{"formula": "Cu4Bi4S9", "sg": "Pnma", "xc": "r²SCAN", "b-axis hole mass mh,b [mₑ]": 0.31, "m*h,a [mₑ]": 5.5, "hole mass parallel to the c-axis [mₑ]": 29}
{"formula": "Ga2ZnRu4Sc", "sg": "P4/mmm", "xc": "r²SCAN", "4s-projected electron count per Ga site in the occupied bands": 1.1, "band center ε_4s − EF of occupied Ga states [eV]": -7.02, "4p-projected electron count per Ga site in the occupied bands": 2.3, "band center ε_4p − EF of occupied Ga states [eV]": -3.25}